DFT results

the gas-phase dissociation Si(OH)(OMe)3⁺ → Si(OMe)3 + OH⁺
functional: ωB97M-V//ωB97X-D3(BJ)
remark: not checked against measurements
ΔE_diss(0 K): 9.22 eV

normal spinel magnesium aluminate, boron substituting for oxygen
functional: DD-RSH-CAM
remark: this charge state isn't settled
d_NN(B–Mg) at q = 0: 2.16 angstrom
B dopant offset from the lattice site at q = 0: 0.28 angstrom
d_NN(B–Al) at q = -1: 2.06 angstrom
B dopant offset from the lattice site at q = -1: 0.20 angstrom
d_NN(B–Al) at q = -2: 2.00 angstrom
B dopant offset from the lattice site at q = -2: 0.15 angstrom

dried a-SiO2 with strained, exposed Si sites and 1.4 free OH/nm², reaction GeCl4 → GeCl3* + Cl* (opening one of the surface's Si-O bonds), 1.45 nm² cell, gas at 10 Pa
functional: transition-state theory on HSE06-D3(BJ)//r2SCAN+rVV10
remark: r2SCAN+rVV10 missed its lab check on sticking probabilities; one patch of a glass that a learned potential made; the product can fall back, so it assumes a further step that takes 1 s; the slab has a lower form; with estimated vibrations
common logarithm of the net per-site reaction rate in s⁻¹ at 150 °C, competition from other reactions ignored: -1.0
common logarithm of the net per-site reaction rate in s⁻¹ at 250 °C, competition from other reactions ignored: -3.2
common logarithm of the net per-site reaction rate in s⁻¹ at 350 °C, competition from other reactions ignored: -4.8
common logarithm of the net per-site reaction rate in s⁻¹ at 450 °C, competition from other reactions ignored: -5.9

polar orthorhombic Hf0.5Zr0.5O2 with Ti substituting for 6.25% of the cations, (001) film at 0% biaxial strain, one quasi-random Hf15Zr15Ti2O64 cell, uniform polarization reversal with the polar and spacer layers swapping roles
functional: r2SCAN
remark: not checked against measurements
reaction energy of polarization switching, E_final − E_initial, without dopant rearrangement: 0.0 meV per formula unit
ferroelectric polarization P_s along c, half of the total reversal 2P_s: 50.2 μC/cm²

an O vacancy near the interface of amorphous Al2O3 on amorphous SiO2, 2.6 Å into the amorphous Al2O3 from interface 1, at a site bonded to 3 Al
functional: HISS
remark: one site in one model; a metastable level in HSE06; the glass itself may hold the carrier; not converged with the cell's size; the same calculation in HSE06 missed its lab check
thermodynamic transition level ε(-1/-2) relative to the valence band maximum of amorphous Al2O3: 5.84 eV

amorphous Si3N4 with 4.3 NH2 and 4.3 NH per nm², butyltrihydroxysilane adsorbed, 1.16 nm² cell, gas at 10 Pa
functional: transition-state theory on optB88-vdW//r2SCAN+rVV10
remark: not checked against measurements; one patch of a glass that a learned potential made; the slab has a lower form
log10 of the equilibrium fractional coverage by the intact molecule at 250 °C, ignoring reactions: -2.0

an antiparallel bilayer of SnS2 in AbC AcB stacking, under a vertical pressure of 4 GPa, sites lettered from the bottom, anions in capitals
functional: rev-vdW-DF2 with spin-orbit coupling
remark: not checked against measurements
valence band edge E_v relative to the upper vacuum level (at fractional position 0.41 along the line from Γ to K): -6.660 eV
layer 1 contribution to the VBM (layers counted from the bottom): 51 %
layer 2 contribution to the VBM (layers counted from the bottom): 49 %
CBM at M vs. vacuum (top surface): -5.496 eV
wavefunction weight on layer 1 from the bottom at the conduction band edge E_c: 27 %
wavefunction weight on layer 2 from the bottom at the conduction band edge E_c: 73 %

dissociative electron attachment to gas-phase CoOF2 yielding O⁻ and CoF2
functional: r2SCAN-D4//ωB97X-D3(BJ)
remark: not checked against measurements
0 K thermochemical threshold energy: 1.53 eV

gas-phase oxidative addition Pt(acac)2 + H2O → PtH(acac)2(OH), acac: acetylacetonate
functional: PBE0-D3(BJ)//ωB97X-D3(BJ)
remark: the same calculation in ωB97M-V missed its lab check on activation energies
Δ‡H at 298 K (singlet PES, referenced to separated reactants): 195.0 kJ/mol

amorphous In-Ga-Zn oxide (In:Ga:Zn = 2:1:2), Zn atom (neighbours O at 1.83, 1.85 and 1.97 Å; nearest metal Zn at 2.66 Å; 2.31 Å from the defect) at an O vacancy (charge +1; the missing O was bonded to 1 In and 3 Zn; nearest metals In at 2.2 Å, Zn at 2.2 Å, Zn at 2.3 Å, Zn at 2.5 Å and Zn at 3.7 Å)
functional: LAK on r2SCAN geometries
remark: a learned potential made the glass; it may ionize in a larger cell; this form is never the stable one in HSE06
spin-up minus spin-down s-electron count in the atomic PAW sphere: 0.000 electrons
p-orbital spin population in the atom's PAW sphere: 0.002 electrons
spin-up minus spin-down d occupation in the atom's PAW sphere: 0.007 electrons

the reaction SiH3N(CH3)2* → SiH2N(CH3)2* + H* on Si-terminated hexagonal MoSi2(10-11)
functional: RPBE//rev-vdW-DF2
remark: the reactant is unbound in this method, so this means little
activation energy (E_a) relative to the adsorbed reactant state: 0.70 eV

layered hexagonal (held flat) Zn0.67Mg0.33O with Y on 4.17% of the cation sites and compensating vacancies on 2.08% of the cation sites, stress-free, one quasi-random Zn29Mg16Y2O48 cell
functional: r2SCAN+rVV10
cell volume normalized per cation site: 22.63 Å3
c/a ratio: 1.258

TaN(100) (cubic, clean, distorted), Si atom (in C6H15NSi; bonded to H and N, and to N and 3 Ta of the surface) of reacted SiH3(NiPr2) (split into C6H16NSi (on N and Ta) and H (on Ta)), coverage 0.65 per nm²
functional: RPBE ΔSCF on r2SCAN+rVV10 geometries
remark: not checked against measurements; the thin slab distorts; the surface is metastable, as it has a lower form; the slab is probably too thin, so it may be 0.4 eV off; other products may be lower
ΔBE(Si 2p3/2) vs. Si bonded to 3 H and N in SiH3(NiPr2)(g) (adsorbate-free surface work function added): -2.56 eV

Ge(100)-(2×1)-H with singly H-terminated dimer atoms, reaction Ge-H* + MoO2Cl2 → Ge-MoO2Cl* + HCl (ligand exchange on a hydrogen-ended surface), 1.28 nm² cell
functional: HSE06-D3(BJ)//r2SCAN+rVV10
remark: not checked against measurements
transition-state energy relative to the adsorbed state: 1.07 eV
E_TS relative to separated reactants: 0.39 eV
reverse barrier height with respect to the products in their adsorbed state: 0.54 eV
overall reaction barrier, maximum energy rise from any state to a subsequent state, including product desorption: 1.07 eV

a-InGaZnO (In:Ga:Zn = 1:3:6), O atom (bonded to 4 Zn; 2.98 Å from the defect) at an O vacancy holding one H (charge +1; as H on metal; the missing O was bonded to 1 In, 2 Ga and 1 Zn; nearest metals Ga at 1.8 Å, Zn at 1.9 Å, In at 2.6 Å, Ga at 2.9 Å and Ga at 3.3 Å)
functional: LAK on r2SCAN geometries
remark: such values missed their lab check; a learned potential made the glass; includes a lasting rearrangement of the glass
nuclear quadrupole coupling constant C_Q of ¹⁷O: 1.50 MHz

RuO4 adsorbed on CsCl-type RuSi(110) with Ru/Si termination
functional: r2SCAN+rVV10//rev-vdW-DF2
remark: the same calculation in rev-vdW-DF2 missed its lab check
adsorption energy, with more negative values meaning stronger binding: -5.44 eV
E_form (ref. Ru(s), H2O(g), H2(g)): 1.75 eV

[MoO3F(OH)]²⁻(aq), distorted trigonal bipyramidal, singlet
functional: ωB97M-V/SMD//B3LYP-D4 with no outer waters
IAO partial charge of Mo: 1.87 e
Knizia IAO charge on the ligated F atom: -0.76 e
mean IAO charge per oxido ligand: -0.85 e
OH ligand charge (IAO): -0.57 e
charge of the most positive hydrogen atom in the intrinsic atomic orbital basis: 0.379 e

zinc-blende indium arsenide, germanium substituting for indium, charge +1, no free-carrier scattering, 1e20 defects/cm³
functional: HSE06 (partly with r2SCAN force constants) + T-matrix and Boltzmann transport
remark: the same calculation in r2SCAN missed its lab check on dopants that give free carriers
average inverse relaxation time for phonon-defect scattering at 0.5 THz (mass term only): 0.0075 ns⁻¹
average inverse relaxation time for phonon-defect scattering at 1 THz (mass term only): 0.18 ns⁻¹
average inverse relaxation time for phonon-defect scattering at 1.5 THz (mass term only): 2.3 ns⁻¹
average inverse relaxation time for phonon-defect scattering at 2 THz (mass term only): 11 ns⁻¹

loss of one H atom from adsorbed CH2CCH to the Rh(211) surface, leaving CHCCH* and H*
functional: rev-vdW-DF2
remark: not checked against measurements
reaction energy with each species adsorbed separately: -0.14 eV

SiO2 on Si(001) under 1.5% biaxial tension, O atom (bonded to 2 Si at 1.63 to 1.65 Å with an angle of 132°; 3.4 Å from the defect's centre; 1.7 Å into the amorphous SiO2 from the interface) at an O vacancy (charge 0; 0.3 Å into the Si from the interface) in a stack
functional: PBEsol ΔSCF on HSE06 geometries
remark: atoms' shifts narrowly missed their lab check; one small model of the interface
change in the same atom's O 1s binding energy on introducing the defect: 0.02 eV
O 1s ΔBE, initial-state part (with defect minus without, same atom): 0.05 eV
final-state component of the O 1s CLS vs. the same atom in the defect-free cell: -0.03 eV

amorphous indium-zinc oxide (5:1 In:Zn), In atom (with a share of the trapped electrons; neighbours O at 2.09, 2.13, 2.24, 2.30 and 2.48 Å; nearest metal In at 2.82 Å; 5.06 Å from the defect) at interstitial H (charge -1; as a hydroxyl; nearest metals In at 2.4 Å, In at 2.6 Å, In at 2.6 Å, In at 2.9 Å and In at 3.0 Å)
functional: r2SCAN
remark: not checked against measurements; a learned potential made the glass; it may ionize in a larger cell; metals trap two of the electrons, and in HSE06 such forms are almost never as stable as charge +1; includes a lasting rearrangement of the glass; without the cell's charged background, about 0.2 eV higher per unit of positive charge; with the core hole its sign may differ
initial-state ΔBE(In 1s) vs. the In mean in the defect-free film: -0.04 eV
initial-state indium 1s core-electron binding energy minus that of the same atom without the defect: 0.36 eV

W4 cluster on freestanding monolayer MoS2 with one in 16 top S atoms missing, lowest form found, unreacted with the surface
functional: PBEsol
remark: the same calculation in r2SCAN+rVV10 missed its lab check; rests on an intact structure that is metastable against reacting with the surface
E_f/atom, referenced to the bulk metal: 2.93 eV
cohesive energy per atom of the adsorbed cluster, including its bonding to the surface, vs. free atoms (positive = bound): 6.21 eV

amorphous Al2O3 with 7.2 OH per nm², MoCl5 adsorbed on a full inhibitor layer of phenol (bound by phenol + OH* → C6H5O* + H2O; 3.6 per nm²), 1.11 nm² cell
functional: rev-vdW-DF2//r2SCAN+rVV10
remark: not checked against measurements; one patch of a glass that a learned potential made; the slab has a lower form
molecular E_ads, negative for exothermic adsorption: -0.62 eV

OCCHCO on Co(0001)
functional: r2SCAN+rVV10//rev-vdW-DF2
remark: the same calculation in rev-vdW-DF2 missed its lab check
reaction energy to form it from the gases H2O, CH4 and H2: 4.95 eV